Simulation summary

With PET-MAD-S 1.6 (machine-learned potential), we obtain for rhombohedral Li₂TlAsI₆ [R3̄] a lowest optical phonon at the zone centre (negative if imaginary) of 25.09 cm⁻¹. Calculations on trigonal Sr₂CaO₃ [P3̄m1] with rigid-ion Morse (force field) yield a lowest optical phonon at the zone centre (negative if imaginary) of 110.4 cm⁻¹.